DFT (r2SCAN) run on Ti2Ag (space group I4/mmm), Na substituting for Ti, 1 in 18 finished: unit cell dimension a = 2.935 Å, length of lattice vector c = 12.04 Å, ⟨dNN⟩ (dopant site, 12-fold coordination) = 2.931 Å, volume change per atom = 1.135 %
WC run on rubidium hydride (RbH) (space group Pm-3m), point defect V_Rb⁰, Rb-rich environment, 32 atoms per supercell (remark: doubtful: it includes the strain energy of another functional's geometry) finished: energy of formation = 1.87 eV
HSEsol run on Bi1 O12 Sc6 (space group R-3), (10-11) slab, film thickness 11.9 Å finished: computed band gap = 0.00 eV
r2SCAN+rVV10 run on inverse Heusler Fe2CoSi, (110) slab, film thickness 3.9 Å finished: density of states N(E) averaged over approximately EF ± 0.2 eV = 0.615 states/eV per atom, spin polarisation in the vicinity of the Fermi level = -39.20 %, maximum spin magnetic moment on a single atom = 2.993 Bohr magnetons